Calculated properties

The (10-10) face of intermetallic IrPt [R-3m] (film 4.7 angstroms in thickness) was studied in DFT-LDA, where its D(E) averaged from about 0.2 eV below to about 0.2 eV above E_F equals 1.356 states/eV per atom.
Within r²SCAN+rVV10, a V_{W}× center (next to 6 Te) in WSTe [P-6m2] (36-atom simulation cell) is found to have an average outward movement of the atoms coordinating the defect site of -0.093 angstrom and a maximum atomic displacement in the host lattice of 0.116 angstrom.
Within PBE+D3(BJ), BiSbSeTe2 [C2/m] is found to have an average layer spacing d_avg of 9.840 angstrom.
Within DFT-LDA, the (100) face of intermetallic Zr4PtZn [C2/m] (film 10.9 angstroms in thickness) is found to have a D(E) averaged from about 0.2 eV below to about 0.2 eV above E_F of 1.166 states/eV per atom.
Within DFT (PBE), the (100) face of tantalum boride (Ta3B2) [P4/mbm] (film 12.4 angstroms in thickness) is found to have a work function of 4.12 eV.
Within r2SCAN meta-GGA, a Pt_{Ru} center in bismuth ruthenium iron oxide (Bi2RuFeO6) [R3] (1 out of 4) (remark: not the ground state; doubtful: it includes the strain energy of another functional's geometry) is found to have a substitution energy of 1.35 eV.
A sheet of Ge2SSe [P21/m] (4 layers) was studied in rev-vdW-DF2 (remark: doubtful), where its cleavage energy equals 0.48 J m⁻².
The (010) face of intermetallic CoFe [P21/m] (film 4.0 angstroms in thickness) was studied in DFT (PBE), where its D(E) averaged from about 0.2 eV below to about 0.2 eV above E_F equals 0.948 states/eV per atom, its spin polarization near the Fermi level equals -67.07 % and its largest local magnetic moment (spin contribution) equals 2.765 μ_B.
Within DFT (PBE), the (100) face of sodium palladium platinum arsenide (Na4PdPtAs4) [C2/m] (film 13.6 angstroms in thickness) is found to have a work function of 2.35 eV.
intermetallic Fe6PtNi [P-6m2] was studied in PET-OMat-S (machine-learned potential), where its V/N equals 11.7 Å³ per atom.
intermetallic PtPdZn2 [Cmcm] was studied in PET-OMAD-S (machine-learned potential), where its V/N equals 13.8 Å³ per atom.
Within DFT (PBEsol), In3Ga2P4As [Imm2] is found to have a calculated band gap E_g of 0.52 eV.
Within r2SCAN meta-GGA, Ac2O2BrCl [P4mm] is found to have a calculated width of the largest electronic gap close to E_F of 4.845 eV and a calculated energy of the lowest unoccupied state relative to the highest occupied state of 4.845 eV.
Mg2GeSiN4 [Pc] was studied in DFT-LDA, where its V/N equals 11.1 Å³ per atom.
Within HSE06 hybrid DFT, a P_{Si} center (site 3 of 3) in GeSi3 [P-6m2] (16.7% P-doped) (remark: doubtful) is found to have a total magnetic moment per cell of 0.040 μ_B and a largest local magnetic moment (spin contribution) of 0.010 μ_B.
A Se_{Sb} center in InGa2As2Sb [P3m1] (1 out of 4) was studied in DFT (PBE) (remark: doubtful: it includes the strain energy of another functional's geometry), where its substitution energy equals -0.30 eV.
The (010) face of hafnium tin oxide (HfSnO4) [Cmmm] (film 6.8 angstroms in thickness) was studied in DFT (PBE) (remark: doubtful: it includes the strain energy of another functional's geometry), where its surface energy σ equals 0.93 J m⁻².
hafnium tungsten molybdenum nitride (Hf5WMo2N8) [Pm] was studied in DFT-LDA, where its D(E) averaged from about 0.4 eV below to about 0.4 eV above E_F equals 0.293 states/eV per atom and its enthalpy of mixing ΔH_mix from the Pmn21 end members W3MoN4 and Hf3MoN4 equals -76.17 meV atom⁻¹.
Sr2TeS [P4/mmm] was studied in DFT (PBEsol), where its highest Γ-point phonon frequency of the simulation cell equals 170.5 cm-1 and its enthalpy of mixing ΔH_mix from the Fm-3m end members SrTe and SrS equals 101.3 meV atom⁻¹.
Within DFT (PBE), the (110) surface of LiZnN [F-43m] (8.7 Å film) is found to have an E_vac − E_VBM of 3.90 eV.
Within DFT (PBEsol), a N_{O} center (next to 2 Ge and 1 Si) in GeSiO4 [P-421m] (12.5% N-doped) is found to have a length of lattice vector a of 4.321 angstrom, a lattice parameter c of 5.634 angstrom, an average distance from the dopant site to its 3 nearest neighbors of 1.869 angstrom and an atomic volume change ΔΩ/Ω_0 of 1.686 %.
Within DFT (PBEsol), the (110) face of CsTlClI [P4mm] (film 3.4 angstroms in thickness) is found to have a surface energy σ of 0.11 J m⁻².
In5GaAs5Sb [P3m1] was studied in HSE06+D3(BJ)-ATM, where its calculated energy of the lowest unoccupied state relative to the highest occupied state equals 0.000 eV.
The (0001) face of indium sesquioxide [P3121] (film 9.8 angstroms in thickness) was studied in AM05, where its EA equals 6.23 eV. In the lab, In2O3 (Ia-3) shows an electron affinity of 4.5 eV.